crystal; space group; method; min. optical phonon freq. at Γ (imag. as negative) [cm⁻¹]
CdNbPd2; P4/mmm; r²SCAN; 97.78